BAsO4 (F-43m) by r2SCAN (remark: doubtful: two programs disagree under PBEsol) => theoretical bandgap 4.72 eV
AgVO3 (Cm) by PBEsol => low-frequency dielectric constant 9.2